compound; space group; system; theory; remark; result; experimental value
Li2MgSiO4; P21/c; -; r²SCAN; -; heat of formation -2.81 eV per atom; -
BeCd3; P63/mmc, No. 194; -; r²SCAN; -; heat of formation 0.32 eV per atom; -
Mn3Ni4Sb3; P3m1; -; r²SCAN; -; heat of formation -0.30 eV per atom; -
BaCa4Te5; R-3m, No. 166; -; r2SCAN+rVV10; -; "ρ_calc 4.56 g/cm^3; E_compound − E_competing phases 19 meV atom⁻¹; cohesive energy per atom 4.31 eV per atom"; -
CuScO2, doped with 10^18.1 cm⁻³ Ca, grown at 650 °C with anion share 0.2 and copper share 0.5 and 10^−1.5 bar of hydrogen, annealed at 600 °C; -; -; VASP (PBEsol with hybrid band edges); hydrogen from H2 or its compound with the anion, whichever gives it the lower chemical potential; "common logarithm of the number of holes per cubic centimeter 17.34; log10 of the compensating charge concentration in cm⁻³ 16.81; supersaturation in energy terms -0.233 eV"; -
ReGa2Ge; P42/mnm, No. 136; -; r²SCAN; -; volume per atom 18.3 Å³/atom; -
AcIr2 (311); Fd-3m, No. 227; -; GGA-PBE; -; E_surf 1.45 J/m2; -
UPoO; P4/nmm, No. 129; -; r²SCAN; the magnetic order is undecided; "highest magnetic moment on any atom 1.77 Bohr magnetons; μ_0M 0.32 T; abs((N_↑ − N_↓)/(N_↑ + N_↓)) at E_F 70 %; min(E_non-FM) − E_FM 0.0 meV per magnetic atom"; -
KSiBO4; P31c, No. 159; gap: HSE06, wavelength: 193, thickness: 500; an independent-particle absorption spectrum with spin-orbit coupling (PBE, with HSE06's shift); -; V_d (with SOC) 87.6; -
magnesium-doped GaP with a dopant concentration of 10^18.1 cm⁻³, annealed at 500 °C after growth at 1000 °C, an anion share of 0 and a hydrogen partial pressure of 10^−2 bar; -; -; VASP (PBEsol); in holes, at the solubility limit; log10 of the maximum achievable doping in cm⁻³ 18.98; -
KAlSi; P4/nmm, No. 129; -; r²SCAN; -; volume per atom 24.9 Å³/atom; -
3C-SiC:NV⁻ (3% C-13, 6% Si-29) with one back Sn at an applied strain of (−0.7, −0.7, 0)%; -; -; our DFT code (PBE, 216 sites) and PyCCE; -; "Fermi contact hyperfine coupling a of ¹³C at C1 81.7 MHz; nuclear spin memories per defect 0.928; inhomogeneous dephasing time T_2* 0.443 µs; transverse relaxation time T_2 0.978 ms"; -
Pt3B; C2/m, No. 12; -; r²SCAN; -; heat of formation -0.20 eV per atom; -
KSbF6; R-3; -; LDA; -; calculated lowest direct bandgap 5.18 eV; -
hexagonal CoNiP (11-21); P-62m, No. 189; -; r²SCAN; -; "ΔE_N* (r2SCAN) -0.79 eV; ΔE_O* (r2SCAN) -0.42 eV; r2SCAN adsorption energy of N relative to that of O -0.37 eV"; -
20 µm of 4H-BP, doped to 2e15 cm⁻³; -; -; Quantum ESPRESSO (PBE); -; "reverse breakdown voltage V_BR 1240 V; maximum electric field at breakdown 0.992 MV/cm; field required for an electron-initiated impact ionization coefficient of 10⁴/cm 1.26 MV/cm"; -
Cu2ScS2 (01-11); P-3m1, No. 164; -; r2SCAN+rVV10; -; WF 3.51 eV; -
SrHfO3; Pnma, No. 62; -; r²SCAN; -; "ρ_calc 7.64 g/cm^3; E_compound − E_competing phases -49 meV atom⁻¹; cohesive energy per atom 6.99 eV per atom"; density 7.6 g/cm³ (orthorhombic perovskite)
LiAgO2; Cmme, No. 67; -; r2SCAN+rVV10; -; heat of formation -0.89 eV per atom; -
NdPt3Si; P4mm, No. 99; -; r²SCAN; -; volume per atom 18.3 Å³/atom; -
BaNiS2; P4/nmm; (001) surface, no spin; GGA-PBE; -; E_surf 0.23 J/m2; -
AcCo; Cmcm; (010) surface, no spin; GGA-PBE; -; WF 2.29 eV; -
LiPtAl2 (110); Fm-3m, No. 225; -; r²SCAN; -; E_surf 1.28 J/m2; -
Ti3P-type Ta3Si; -; -; r²SCAN; -; "ρ_calc 14.13 g/cm^3; E_compound − E_competing phases -22 meV atom⁻¹; cohesive energy per atom 7.62 eV per atom; DOS(E_F) 0.49 per eV per atom"; density 14.11 g/cm³ (PTi3 type)